First-principles data

We ran DFT-LDA on ReCoSi [P-62m] and found that its computed energy band gap is 0.0 eV. When Fe2TlSe2 (100) [I4/mmm] (7.2 Å film) is calculated with HSE12s, the computed energy band gap is 0.0 eV. We ran HSE on L10 NiFe [P4/mmm] and found that its computed energy band gap is 0.0 eV. When Ti4WGe3 (101) [I4/mcm] (11.3 Å film) is calculated with HSE, the computed energy band gap is 0.0 eV. When the (010) surface of GaAl4P4As [Cm] (5.8 Å film) is calculated with HSE, the computed energy band gap is 1.1 eV. When a (110)-oriented slab of ordered SrMg0.5Zn0.5 (about 8 Å thick) is calculated with HSE, the computed energy band gap is 0.0 eV. When the (010) surface of Sr2PdO3 [Immm] (8.0 Å film) is calculated with r²SCAN, the computed energy band gap is 0.4 eV. When HgZnSSe (110) [P2221] (12.2 Å film) is calculated with GLLB-SC, the computed energy band gap is 2.0 eV. When CoPt4Pd (110) [P4/mmm] (3.8 Å film) is calculated with GGA-PBEsol, the computed energy band gap is 0.0 eV. When MgSnPAs (010) [Cc] (8.5 Å film) is calculated with GW (G0W0 from PBEsol), the computed energy band gap is 2.0 eV. When ordered Mg0.5Hg0.5Se (010) [Cm] (8.6 Å film) is calculated with DFT-LDA, the computed energy band gap is 1.6 eV. When MgSbSe2I [C2/m] is calculated with HSE, the computed energy band gap is 1.9 eV. We ran HISS+SOC on TiNbPdZn (110) [P4mm] (7.9 Å film) and found that its computed energy band gap is 0.0 eV. We ran HSE12s on a 2D sheet of zirconium ditelluride [P63mc] (1 layer) and found that its computed energy band gap is 0.0 eV. We ran r2SCAN-L on Na2PdH6 [Fm-3m] and found that its computed energy band gap is 3.1 eV. We ran HSE06+D3(BJ) on W2Mo3S9Se [Cm] and found that its computed energy band gap is 1.5 eV. We ran optB88-vdW on MoPt3 [P63/mmc] and found that its computed energy band gap is 0.0 eV. When PtCu2Al (110) [F-43m] (4.2 Å film) is calculated with r2SCAN+SOC, the computed energy band gap is 0.0 eV. We ran optPBE-vdW on a (100) film of TlCu3Se2 (about 14 Å thick, with Te for the outermost Se) and found that its computed energy band gap is 0.0 eV. We ran GGA-PBEsol on ullmannite-type IrBiS and found that its computed energy band gap is 0.7 eV. When SrMgGa4 (11-20) [P-6m2] (11.0 Å film) is calculated with GGA-PBEsol, the computed energy band gap is 0.0 eV. When Zr3Ti2Ag (110) [P4/mmm] (8.7 Å film) is calculated with mTASK, the computed energy band gap is 0.0 eV. We ran HSE on the (001) surface of Sr4RhAg [C2/c] (11.5 Å film) and found that its computed energy band gap is 0.0 eV. We ran HSE12 on MnCu2Zn6 [C2/m] (remark: not the ground state) and found that its computed energy band gap is 0.0 eV. When silicon monosulfide [Imma] is calculated with EV93, the computed energy band gap is 0.6 eV. We ran HISS on the (001) surface of LaAl3O6 [C2/c] (10.9 Å film) and found that its computed energy band gap is 5.8 eV. When a (001)-oriented slab of VPd (about 12 Å thick, with Ag for the outermost Pd) is calculated with HSE03, the computed energy band gap is 0.0 eV. We ran r²SCAN on ordered Cs0.5Na2.5Bi (11-20) [P3m1] (10.9 Å film) and found that its computed energy band gap is 0.3 eV. When Li2ZnSi [P63/mmc] is calculated with HSE, the computed energy band gap is 0.0 eV. We ran HISS on Sc2MoMn [P4mm] and found that its computed energy band gap is 0.0 eV. We ran HISS on BaVSn2F8 (010) [P-1] (5.5 Å film) and found that its computed energy band gap is 3.2 eV. When the (110) surface of Nb3Au2 [I4/mmm] (7.2 Å film) is calculated with HSE, the computed energy band gap is 0.0 eV.